Crystal	Symmetry	System	Method	Remark	Result
Pd adatom on a free-standing 1T-ZrS2 monolayer with a nearest-neighbour S divacancy across the layer, one vacancy in the top and one in the bottom face	-	relaxed adsorption geometry	r2SCAN+rVV10	-	atoms-in-molecules (AIM) charge on Pd -0.82 e; Hirshfeld moment on Pd 0.00 μB; total spin magnetic moment 0 μB; nearest-neighbor Pd–Zr distance 2.65 Å
one Pd atom on free-standing graphene with a divacancy whose 4 rim atoms are replaced by N and O in turn	-	where it lands	r2SCAN+rVV10	-	atoms-in-molecules (AIM) charge on Pd 0.45 e; nearest-neighbor Pd–N distance 2.16 Å
Cu	Fm-3m	cleavage through a sheet of Pd on Cu sites in the (111) plane, 4.52 Pd per nm² or 1 per 4 primitive cells of the plane, neutral cell, cut between atomic planes 2.06 Å apart, with Pd on the relaxed surface after cleaving	r2SCAN	-	partial charge on palladium from Bader analysis -0.39 e; shortest Pd-Cu interatomic distance 2.528 Å; vertical position of Pd with respect to the outermost host atom (positive outward) 0.07 Å
one Pd atom on free-standing monolayer h-BN with a single B vacancy	-	where it lands	r2SCAN+rVV10	-	atoms-in-molecules (AIM) charge on Pd 0.82 e; Hirshfeld moment on Pd 0.51 μB; total spin magnetic moment 1 μB; nearest-neighbor Pd–N distance 1.90 Å
one Pd atom on defective free-standing monolayer 1H-MoS2 (a single V_S in the upper face) under 4% biaxial tension	-	where the adatom comes to rest after approaching the upper face	r2SCAN+rVV10	-	atoms-in-molecules (AIM) charge on Pd -0.20 e; Hirshfeld moment on Pd 0.00 μB; total spin magnetic moment 0 μB; nearest-neighbor Pd–Mo distance 2.65 Å
Al3Sc	Pm-3m, no. 221	Pd replacing Sc	r2SCAN	-	partial charge on palladium from Bader analysis -2.25 e; magnetic moment on the Pd atom 0.0 μB; relaxation volume ΔV_rel -1.3 Å^3; shortest Pd-Al interatomic distance 2.51 Å
Pd on Ta's site in amorphous TaN	-	mean over sites	r2SCAN	a learned potential made the glass	atoms-in-molecules (AIM) charge on Pd -0.11 e; atoms-in-molecules (AIM) volume of Pd 16.6 Å^3; magnetic moment on Pd 0.0 μB; shortest interatomic distance from Pd 2.14 Å
one Pd atom on free-standing monolayer 1H-WSe2 with a vacancy of one W and three of its Se neighbours (cut from the upper face)	-	where it lands from above	r2SCAN+rVV10	-	atoms-in-molecules (AIM) charge on Pd -0.07 e; Hirshfeld moment on Pd 0.00 μB; total spin magnetic moment 0 μB; nearest-neighbor Pd–Se distance 2.44 Å; nearest-neighbor Pd–W distance 2.87 Å
amorphous Ta50Si20N30 with one added Pd atom	-	initially placed in the largest voids and relaxed, averaged over sites	r2SCAN	a learned potential made the glass	electrons lost by Pd at the lowest-barrier hop's transition state (Bader analysis) -1.19 e; atoms-in-molecules (AIM) volume of Pd at the saddle of the easiest diffusion jump 19.8 Å^3; magnetic moment of Pd at the easiest hop's saddle 0.0 μB; distance between Pd and the closest neighboring atom at the saddle point of the lowest-barrier jump 2.24 Å
one Pd atom on free-standing monolayer 1T-SnS2 with two S vacancies, one in each face and as close as they can be	-	where it lands	r2SCAN+rVV10	-	atoms-in-molecules (AIM) charge on Pd -0.20 e; Hirshfeld moment on Pd 0.00 μB; total spin magnetic moment 0 μB; nearest-neighbor Pd–S distance 2.43 Å; nearest-neighbor Pd–Sn distance 2.52 Å
W	Im-3m, no. 229	Pd substituting for W at the unstable stacking fault for 1/2[1-11] slip on (110)	r2SCAN	-	QTAIM charge of Pd in the site adjacent to the fault plane -0.79 e; shortest interatomic distance from Pd at the site adjacent to the fault plane (closest site) 2.731 Å; Bader charge on Pd in the bulk-like region far from the fault -0.77 e; distance between Pd and its closest neighboring atom, far from the fault 2.771 Å; relaxation volume at a bulk-like site far from the fault plane -0.5 Å^3
single Pd atom on unsupported 1H-phase MoSe2 monolayer with a pore left by removing one Mo and its full shell of six Se	-	relaxed adsorption geometry	r2SCAN+rVV10	-	atoms-in-molecules (AIM) charge on Pd -0.42 e; Hirshfeld moment on Pd 0.00 μB; total spin magnetic moment 0 μB; nearest-neighbor Pd–Se distance 2.44 Å; nearest-neighbor Pd–Mo distance 2.51 Å
Pd adatom on free-standing 1H-MoTe2 monolayer with a Mo monovacancy	-	relaxed adsorption geometry	r2SCAN+rVV10	-	atoms-in-molecules (AIM) charge on Pd -0.19 e; Hirshfeld moment on Pd 0.00 μB; total spin magnetic moment 2 μB; nearest-neighbor Pd–Te distance 2.50 Å
RuAl	Pm-3m, no. 221	Pd_Ru at the (112) APB, displacement vector 1/2[11-1], after lateral displacement from the ideal structure	r2SCAN	-	QTAIM charge of Pd in the site adjacent to the fault plane -1.38 e; shortest interatomic distance from Pd at the site adjacent to the fault plane (closest site) 2.559 Å; Bader charge on Pd in the bulk-like region far from the fault -1.58 e; distance between Pd and its closest neighboring atom, far from the fault 2.627 Å; relaxation volume at a bulk-like site far from the fault plane 1.1 Å^3
amorphous Ta2N with one added Pd atom	-	initially placed in the largest voids and relaxed, averaged over sites	r2SCAN	a learned potential made the glass	Bader charge of Pd at its equilibrium site -1.11 e; atoms-in-molecules (AIM) volume of Pd at its stable site 18.8 Å^3; magnetic moment of Pd at its equilibrium site 0.0 μB; nearest-neighbor distance of Pd in the relaxed structure 2.54 Å
Pd at an W site in a-WN	-	site-averaged	r2SCAN	a learned potential made the glass	atoms-in-molecules (AIM) charge on Pd 0.05 e; atoms-in-molecules (AIM) volume of Pd 15.7 Å^3; magnetic moment on Pd 0.0 μB; shortest interatomic distance from Pd 2.13 Å